Calculated properties

Pd2Au (space group I4/mmm), cadmium substituting for gold, site fraction 1/9
functional: PET-OMat-S (machine-learned potential)
energy of substitution: -0.89 eV

MgLa2YO (space group P4/mmm), sulfur substituting for oxygen, site fraction 1/6
functional: HSE06
energy of substitution: 2.00 eV

Ca4IrO6 (space group R-3c), zirconium substituting for calcium (6-fold site), site fraction 1/16
functional: r2SCAN
energy of substitution: -2.75 eV

Pt2CuS4 (space group P-1), tellurium substituting for sulfur (next to 2 Cu and 2 Pt), site fraction 1/24
functional: MACE-MPA-0 (machine-learned potential)
energy of substitution: 0.42 eV

ordered Zr0.25Ti0.75N (space group Pmmm), bismuth substituting for titanium (site 1 of 2), site fraction 1/12
functional: SCAN+rVV10
remark: doubtful: it includes the strain energy of another functional's geometry
energy of substitution: 8.61 eV

ordered ZnS0.625Se0.375 (space group Pmm2), gallium substituting for zinc (site 4 of 5), site fraction 1/16
functional: r²SCAN+SOC
remark: doubtful: it includes the strain energy of another functional's geometry
energy of substitution: 1.84 eV

zinc metasilicate (ZnSiO3) (space group R3m), indium substituting for zinc, site fraction 1/7
functional: HSE06
remark: doubtful: it includes the strain energy of another functional's geometry
energy of substitution: 1.92 eV

SrLa2HfO6 (space group R3), sulfur substituting for oxygen (next to 1 Hf, 2 La and 1 Sr), site fraction 1/18
functional: SCAN+rVV10
remark: doubtful: it includes the strain energy of another functional's geometry
energy of substitution: 3.21 eV

TaSn2S4Se2 (space group P-3m1), aluminum substituting for tin, site fraction 1/8
functional: PET-OMAD-S (machine-learned potential)
remark: doubtful: it includes the strain energy of another functional's geometry
energy of substitution: -1.01 eV

Co6SiGe2 (space group P-62m), arsenic substituting for germanium, site fraction 1/6
functional: HSE06
remark: doubtful: it includes the strain energy of another functional's geometry
energy of substitution: -1.07 eV

α′-Ag3In (space group Pm-3m), arsenic substituting for indium, site fraction 1/8
functional: r²SCAN+rVV10+SOC
remark: doubtful: it includes the strain energy of another functional's geometry
energy of substitution: 0.63 eV

Ca2Rh4InSb3 (space group C222), bismuth substituting for antimony (4-fold site), site fraction 1/9
functional: N12
remark: doubtful: it includes the strain energy of another functional's geometry
energy of substitution: 0.84 eV

9R-BaRuO3 (space group R-3m), F substituting for O (site 2 of 2), 1 in 18
functional: SevenNet-l3i5 (machine-learned potential)
energy of substitution: -1.03 eV

Heusler ScPd2Sn (space group Fm-3m), Ti substituting for Sc, 1 in 8
functional: r²SCAN+SOC
energy of substitution: 1.03 eV

ordered PtS0.4Se1.2Te0.4 (space group P1), antimony substituting for tellurium (site 1 of 2), site fraction 1/4
functional: MACE-MPA-0 (machine-learned potential)
remark: doubtful: it includes the strain energy of another functional's geometry
energy of substitution: 0.35 eV

Mg3WPt12 (space group P4/mmm), Sn substituting for Mg (site 1 of 2), 1 in 6
functional: PET-MAD-S 1.6 (machine-learned potential)
energy of substitution: 0.85 eV